Computed values

Calculations on Tb2SnI2 (R-3m) with vdW-DF3-opt2 yield a density of 6.70 g/cm³, an energy above competing phases of -19 meV/atom and a states at Fermi level of 0.24 per eV per atom. Calculations on NpPd2As2 (I4/mmm, #139) with r2SCAN yield a formation energy of -0.8 eV per atom. With HSE (25% exact exchange in Si, 33% in Ge), we obtain for Ga-doped Ge (10^20.08 cm⁻³) grown at 825 °C an acceptor level of 0.00983 eV. Calculations on MgZr2N3 (Immm, #71) with r2SCAN yield a magnetic moment of 0.0 μB per atom. With HSE06+D3, we obtain for BiCl3 (P-1, #2) a calculated least direct gap of 4.26 eV, a density of 4.66 g/cm³ and an energy above competing phases of 19 meV/atom. Experiment gives BiCl3 (Pna21) a density of 4.75 g/cm³ (printed as specific gravity). Calculations on PbThI6 (P-31c) with r2SCAN+rVV10 yield a volume of 45 Å³ per atom. Calculations on the (211) surface of antiperovskite Ca3SnO (Pm-3m) with r2SCAN yield a surface energy of 1.0 J/m². Calculations on MoS2: monolayer MoS2 with 1 Ni and 3 O added, structure 1c6d2d with our DFT code (PBEsol) yield an energy from the start of -3.67 eV. Calculations on Ba2YTaO6 (Fm-3m) with r2SCAN yield a magnetic moment of 0.0 μB per atom. Calculations on AlN: AlN with 1 C, 1 Si and 2 H added, and 1 Al and 1 N removed, structure 15f2b9 with our DFT code (PBEsol) yield an energy from the start of -0.14 eV. Calculations on Ba2PtH (P3m1) with r2SCAN+rVV10 yield a magnetic moment of 0.0 μB per atom. Calculations on the (0001) surface plane of Y6H8Se5 (R3m, #160) with r2SCAN+rVV10 yield a surface energy of 0.4 J/m². With VASP (PBEsol), we obtain for 4H-SiC, doped with 10^18.3 cm⁻³ Al, grown at 1900 °C with anion share 1 a log10 of the holes per cm³ of 17.67, an acceptor level of 0.160 eV, a log10 of the compensating charge per cm³ of 13.79 and a supersaturation of -1.39 eV. Calculations on Na3AlO3 (C2/m, #12) with HSE06 yield a calculated least direct gap of 4.75 eV. Calculations on W4TcP5 (C2, #5) with r2SCAN yield a magnetic moment of 0.0 μB per atom. With r2SCAN, we obtain for Ca2DySi3 (Cmcm, #63) a formation energy of -0.7 eV per atom.